Co4Pt5Zn (P4/mmm, No. 123) / PBEsol / elastic constant C11: 453.0 GPa / elastic constant C12: 107.6 GPa / elastic constant C13: 180.0 GPa / elastic constant C33: 330.4 GPa / elastic constant C44: 124.8 GPa / Poisson's ratio (Hill average): 0.300
Hf2TiW3C2 (P3m1, No. 156) / PET-OMat-S (machine-learned potential) / elastic constant C11: 204.5 GPa / elastic constant C12: 221.6 GPa / elastic constant C13: 110.1 GPa / elastic constant C33: 312.0 GPa / elastic constant C44: 21.32 GPa
YBiO4 (I41/amd, No. 141) / PBEsol (remark: doubtful: the cell is unstable against strain in DFT) / elastic constant C11: 187.4 GPa / elastic constant C12: 50.00 GPa / elastic constant C13: 87.88 GPa / elastic constant C33: 276.0 GPa / elastic constant C44: 45.09 GPa
Cu2CaGeTe4 (I-4, No. 82) / MACE-MPA-0+D3(BJ) (machine-learned potential) / elastic constant C11: 46.63 GPa / elastic constant C12: 40.34 GPa / elastic constant C13: 41.15 GPa / elastic constant C33: 46.18 GPa / elastic constant C44: -13.65 GPa
FeMn4In5 (P4/mmm) / SevenNet-l3i5 (machine-learned potential) (remark: doubtful: it relaxed to a cell whose proportions differ from the given one's by over 8%) / elastic constant C11: 90.11 GPa / elastic constant C12: 98.78 GPa / elastic constant C13: 80.18 GPa / elastic constant C33: 74.98 GPa / elastic constant C44: 35.74 GPa
Ag2HfWO6 (R3, No. 146) / SevenNet-l3i5 (machine-learned potential) / elastic constant C11: 162.9 GPa / elastic constant C12: 102.0 GPa / elastic constant C13: 43.27 GPa / elastic constant C33: 71.68 GPa / elastic constant C44: -9.96 GPa
NaScSe2 (P3m1, No. 156) / PET-OMat-S (machine-learned potential) (remark: doubtful: the cell is unstable against strain in DFT) / elastic constant C11: 73.96 GPa / elastic constant C12: 21.74 GPa / elastic constant C13: 23.58 GPa / elastic constant C33: 80.45 GPa / elastic constant C44: -8.92 GPa
NbVN (P4/nmm, No. 129) / r2SCAN (remark: doubtful) / elastic constant C11: 502.9 GPa
LiHg2TlTe4 (I-42m) / SevenNet-0+D3(BJ) (machine-learned potential) / elastic constant C11: 30.20 GPa / elastic constant C12: 35.36 GPa / elastic constant C13: 33.51 GPa / elastic constant C33: 44.03 GPa / elastic constant C44: 6.52 GPa
CSe2 (P42/mnm, No. 136) / rev-vdW-DF2 / elastic constant C11: 6.54 GPa / elastic constant C12: 3.27 GPa / elastic constant C13: 6.24 GPa / elastic constant C33: 6.55 GPa / elastic constant C44: 3.09 GPa
Pb3Hg2Te5 (R-3m, No. 166) / PET-MAD-S 1.6 (machine-learned potential) / elastic constant C11: 51.82 GPa / elastic constant C12: 41.42 GPa / elastic constant C13: 34.06 GPa / elastic constant C33: 59.70 GPa / elastic constant C44: 4.48 GPa
RbCl3 (R-3m, No. 166), using the KCl3 cell parameters / r2SCAN / elastic constant C11: 14.96 GPa / elastic constant C12: 18.72 GPa / elastic constant C13: 19.34 GPa / elastic constant C33: 29.47 GPa / elastic constant C44: -4.62 GPa
Zn8Sn (I4/mmm, No. 139) / r2SCAN (remark: doubtful: the cell is unstable against strain in DFT) / elastic constant C11: 71.14 GPa / elastic constant C12: 121.4 GPa / elastic constant C13: 44.25 GPa / elastic constant C33: 137.4 GPa / elastic constant C44: -10.36 GPa
Nb5Mo (P4/mmm, No. 123) / MACE-MPA-0 (machine-learned potential) / elastic constant C11: 310.0 GPa / elastic constant C12: 131.2 GPa / elastic constant C13: 124.2 GPa / elastic constant C33: 297.9 GPa / elastic constant C44: -2.75 GPa
InN (P-6m2, No. 187) / SevenNet-l3i5 (machine-learned potential) (remark: doubtful: the cell is unstable against strain in DFT) / elastic constant C11: 284.9 GPa / elastic constant C12: 105.8 GPa / elastic constant C13: 62.44 GPa / elastic constant C33: 454.7 GPa / elastic constant C44: -13.78 GPa
Ni5Al (P4/mmm, No. 123) / r2SCAN (remark: doubtful: the cell is unstable against strain in DFT) / elastic constant C11: 174.0 GPa / elastic constant C12: 232.7 GPa / elastic constant C13: 178.6 GPa / elastic constant C33: 275.0 GPa / elastic constant C44: 138.1 GPa
Bi3O4Cl (P4/mmm, No. 123), using the Bi3O4Br cell parameters / MACE-MPA-0 (machine-learned potential) / elastic constant C11: 127.6 GPa / elastic constant C12: 66.09 GPa / elastic constant C13: 23.86 GPa / elastic constant C33: 74.97 GPa / elastic constant C44: -2.66 GPa
AgLi2LaBi2 (P-3m1, No. 164), using the NaLi2LaBi2 cell parameters / PBEsol / elastic constant C11: 68.80 GPa / elastic constant C12: 16.86 GPa / elastic constant C13: 18.00 GPa / elastic constant C33: 62.99 GPa / elastic constant C44: 10.34 GPa
Ta5WRu4 (P4/mmm, No. 123) / r2SCAN (remark: doubtful: the cell is unstable against strain in DFT) / elastic constant C11: 276.1 GPa / elastic constant C12: 316.3 GPa / elastic constant C13: 199.6 GPa / elastic constant C33: 406.6 GPa / elastic constant C44: 91.69 GPa
PbMnC2O6 (R-3m) / SevenNet-l3i5 (machine-learned potential) / elastic constant C11: 138.7 GPa / elastic constant C12: 75.42 GPa / elastic constant C13: 44.34 GPa / elastic constant C33: 86.82 GPa / elastic constant C44: -4.59 GPa
Zr8W (I4/mmm, No. 139) / PET-OMAD-S (machine-learned potential) / elastic constant C11: 43.46 GPa / elastic constant C12: 128.5 GPa / elastic constant C13: 78.69 GPa / elastic constant C33: 114.0 GPa / elastic constant C44: 22.26 GPa
CuZn7 (Fm-3m, No. 225) / SevenNet-0 (machine-learned potential) / elastic constant C11: 97.74 GPa / elastic constant C12: 72.09 GPa / elastic constant C44: -0.21 GPa
NaCu3Se2 (R-3m, No. 166) / PET-OMat-S (machine-learned potential) / elastic constant C11: 19.99 GPa / elastic constant C12: 129.0 GPa / elastic constant C13: 26.23 GPa / elastic constant C33: 71.90 GPa / elastic constant C44: -2.65 GPa
LuBiO4 (I41/amd, No. 141) / r2SCAN (remark: doubtful: the cell is unstable against strain in DFT) / elastic constant C11: 210.7 GPa / elastic constant C12: 49.45 GPa / elastic constant C13: 92.14 GPa / elastic constant C33: 299.6 GPa / elastic constant C44: 50.77 GPa